{"compound": "orthorhombic WMo2Si6", "space_group": "C222", "system": "biaxial ε_∥ = +3%, (010) plane", "method": "rSCAN", "mean atomic volume [A^3/atom]": 14.0}
{"compound": "tetragonal LiVO2", "space_group": "I41/amd", "system": "uniaxially strained by -1.2% along [110]", "method": "MACE-MPA-0 (machine-learned potential)", "remark": "doubtful", "mean atomic volume [A^3/atom]": 9.6}